First-principles data

Q: What does r2SCAN give for a tellurium-on-tin substitution in strontium orthostannate [Cmce, #64] (1 out of 4) (remark: doubtful)?
A: The substitution energy is 3.64 eV.

Task: estimate the r2SCAN result for Ba₂F₅ [Ibam, #72].
Answer: lattice constant a 6.944 Å, lattice constant b 13.70 Å and lattice constant c 4.952 Å

Q: What does PET-OMat-S (machine-learned potential) give for FeCo5Al4 [P4/mmm]?
A: The bulk modulus is 172 GPa.

Task: estimate the PBEsol result for a neutral missing scandium atom in CoH₃Sc [Cmcm, #63] (40-atom cell, μi = μi(pure element)).
Answer: defect formation energy 4.65 eV

Task: estimate the r2SCAN result for Ga₃In₂N₇Sc₂ [Cm, #8] (remark: doubtful).
Answer: hole mass (harmonic mean over directions) 0.718 m_e

Task: estimate the SevenNet-0+D3(BJ) (machine-learned potential) result for BiLa₂O₈Sb [C2, #5].
Answer: energy of formation -2.28 eV/atom

Task: estimate the LDA result for a (001)-oriented slab of Al₃Fe₄ (~10 Å slab cut parallel to the {100} planes of the cubic parent structure).
Answer: work function 3.87 eV

Task: estimate the HSEsol result for Sb substituting for Se (5-fold site) in La4MnOSe6 [P63mc] (1 in 12).
Answer: calculated widest gap near the Fermi level 1.075 eV, calculated gap between filled and empty levels 0.530 eV, net spin moment of the cell 9 μB and largest spin moment on one atom 4.409 μB

Q: What does r²SCAN+SOC give for the (100) surface of V7Sn [I4/mmm] (8.5 Å film)?
A: The density of states within about 0.2 eV of the Fermi level is 1.328 states/eV per atom.

Q: What does MACE-MPA-0 (machine-learned potential) give for mercury on a lattice site (site 1 of 4) in aluminum [P31m, #157] (1 out of 54)?
A: The substitution energy is 0.69 eV.

Task: estimate the r²SCAN+SOC result for C₇NV₈W₄Zr₄ [Fmm2, #42].
Answer: density of states within about 0.4 eV of the Fermi level 0.464 states/eV per atom

Q: What does r²SCAN+rVV10 give for the (110) CoCr₂Te₄ surface [C2/m, #12] (11.2-Å-thick slab) (remark: doubtful: it includes the strain energy of another functional's geometry)?
A: The surface energy is 0.82 J/m2.

Task: estimate the HSE06+D3 result for a sheet of Y2CI2 [P-3m1] (2 layers).
Answer: mean electron mass 0.35 m_e

Q: What does SevenNet-l3i5+D3(BJ) (machine-learned potential) give for La₂OSe₂ [Cmcm, #63]?
A: The shear modulus (Hill average) is 29.60 GPa, the Young's modulus (Hill average) is 78.22 GPa, the highest zone-centre vibration of the computed cell is 326.1 cm⁻¹, the Poisson's ratio (Hill average) is 0.321, the longitudinal speed of sound in a polycrystal is 4.250 km/s and the transverse speed of sound in a polycrystal is 2.181 km/s.

Q: What does r2SCAN give for the (110) BaSiSr surface [F-43m, #216] (10.9-Å-thick slab)?
A: The ionization energy is 2.63 eV.

Task: estimate the HSE06 result for the (110) InPd₄Y₅ surface [P4/mmm, #123] (9.9-Å-thick slab).
Answer: work function 3.18 eV

Q: What does PBEsol give for Ca4PdIn [C2/c] (remark: without LO-TO splitting)?
A: The top optical phonon is 217 cm-1.

Q: What does r²SCAN+SOC give for a neutral missing hafnium atom in HfRhRuZr [F-43m, #216] (32-atom cell, μi = μi(pure element)) (remark: doubtful: it includes the strain energy of another functional's geometry)?
A: The defect formation energy is 2.21 eV.

Task: estimate the r2SCAN result for an arsenic-on-silicon substitution (site 1 of 2) in Co₄GeMo₄Si₃ [C2, #5] (1 out of 9).
Answer: substitution energy 2.19 eV

Task: estimate the r2SCAN result for Ag₃Cu₄ [Fmmm, #69].
Answer: volume 14.0 Å³/atom

Task: estimate the MACE-MPA-0+D3(BJ) (machine-learned potential) result for BaSr2O3 [Immm] (remark: without LO-TO splitting).
Answer: top optical phonon 340 cm-1

Q: What does HSE06 give for the (001) CoGeMn surface [Pnma, #62] (10.5-Å-thick slab)?
A: The calculated band gap is 0.00 eV.

Task: estimate the r2SCAN result for the (10-11) Mo₄VW₈ surface [R-3m, #166] (7.6-Å-thick slab).
Answer: work function 4.24 eV

Q: What does PBEsol give for the (101) surface of AgCu9 [P4/mmm] (10.2 Å film)?
A: The surface energy is 1.75 J/m2.